At the LDA level, a (001) slab of RbK2H2F (space group No. 139) (slab thickness = 8.4 Å) shows an ionization potential of 4.16 eV.
At the PBEsol level, Hf5ZrRu6 (space group No. 65) shows a volume of 16.6 Å³ per atom.
According to PBEsol, ZrNb2CN2 (space group No. 164) has a bulk modulus of 300 GPa.
At the LDA level, a neutral vanadium-site vacancy (v_{V}) in VW2Si6 (space group No. 21) (periodic cell with 36 atoms) shows a density of states within about 0.4 eV of the Fermi level of 0.300 states/eV per atom.
At the HSE06 level, a (100) slab of HgTl4S2 (space group No. 2) (slab thickness = 3.9 Å) shows a theoretical smallest direct gap of 2.174 eV.
At the LDA level, Zr2Al3 (space group No. 43) shows a density of states within about 0.2 eV of the Fermi level of 0.585 states/eV per atom.
According to BEEF-vdW, a (110) slab of Ta2Ru (space group No. 123) (slab thickness = 6.7 Å) has a surface energy of 2.62 J/m².
At the HSE06 level, Au substituting for Sn in CaSnO3 (space group R-3) (25% Au) shows a lattice constant a of 5.483 Å, a lattice constant c of 15.33 Å, a mean distance from the doped site to its 6 nearest neighbours of 2.111 Å and a change in volume per atom of 0.361 %.
At the PBEsol+D3 level, a neutral Sb-on-As antisite (site 1 of 6) in GaAl6As6Sb (space group R3m) (42-atom cell, from the pure elements) (remark: doubtful: it includes the strain energy of another functional's geometry) shows a formation energy of 0.57 eV.
According to vdW-DF-C09, a sheet of PH4I (space group P4/nmm) (1 layer) has an electron affinity of 2.39 eV.
According to HISS, a copper-on-chromium substitution (Cu_{Cr}) in Z-phase NbCrN (substituted fraction x = 1/8) has a density of states within about 0.4 eV of the Fermi level of 0.223 states/eV per atom.
According to PET-OMat-S (machine-learned potential), SrYAuSe3 (space group No. 11) (remark: without LO-TO splitting) has a highest zone-center phonon frequency of 193 cm⁻¹.
According to HSEsol, a (010) slab of InGa3PAs3 (space group No. 1) (slab thickness = 8.1 Å) has an ionization potential of 5.50 eV.
According to DSH, a neutral sodium-site vacancy (V_{Na}) in sodium hydrogen selenide (space group No. 40) (periodic cell with 24 atoms) (remark: doubtful: the run may have ended in a false, metastable or unconverged electronic or spin state) has a theoretical widest gap near the Fermi level of 3.538 eV, a theoretical gap between filled and empty levels of 0.000 eV and a largest spin moment on one atom of 0.045 μB.
At the r2SCAN level, a lead-on-indium substitution (Pb_{In}) (next to 9 In) in CoIn8 (space group No. 157) (substituted fraction x = 1/24) shows a density of states within about 0.4 eV of the Fermi level of 0.456 states/eV per atom.
According to HSE06, K2PbSn2Se4 (space group C2/m) has a theoretical widest gap near the Fermi level of 1.112 eV and a theoretical gap between filled and empty levels of 1.112 eV.
According to r2SCAN, a (11-20) slab of PtNi3 (space group No. 166) (slab thickness = 5.2 Å) (remark: doubtful: the cell isn't fully relaxed) has a net magnetic moment of 0.69 μB per atom.
At the rev-vdW-DF2 level, SrTi4O8 (space group No. 166) shows a density of states within about 0.4 eV of the Fermi level of 0.600 states/eV per atom.
According to r²SCAN+rVV10, a neutral molybdenum-site vacancy (V_{Mo}) (next to 6 Se) in ordered MoSe1.5Te0.5 (space group No. 160) (periodic cell with 24 atoms) (remark: doubtful: the moment doesn't fit the electron count, so bands are partly filled on this k-mesh) has a theoretical gap between filled and empty levels of 0.000 eV.
At the HSE06 level, CaMg6In4 (space group No. 187) shows a density of states within about 0.4 eV of the Fermi level of 0.319 states/eV per atom.
At the r2SCAN level, Ba12Sr3P2Te13 (space group No. 42) (closely spaced dopants) (remark: doubtful: the cells may be in different spin or electronic states, so their differences needn't come from the stated change) shows an interaction energy of the pair (negative for attraction) of -0.237 eV.
According to r2SCAN, a neutral niobium-on-zirconium antisite (Nb_{Zr}) (site 1 of 2) in Zr3Nb2N5 (space group No. 12) (periodic cell with 30 atoms) has a mean outward shift of the defect site's first shell of neighbours of 0.012 Å and a largest shift of a host atom of 0.210 Å.
According to PBEsol, Mn3Fe4 (space group No. 160) (remark: not the ground state) has a density of states within about 0.4 eV of the Fermi level of 1.506 states/eV per atom, a spin polarisation near the Fermi level of -0.19 % and a largest spin moment on one atom of 0.827 μB.
At the PBEsol level, a thin (110)-oriented layer of NiFe (≈10-Å-thick layer, film plane {110} in the underlying cubic frame, outermost Fe exchanged for Mo) shows a mean distance to the nearest neighbour of 2.424 Å, a height between the outermost atoms of 8.547 Å and a distance from a replaced site to the nearest atom of the rest of the film of 2.432 Å.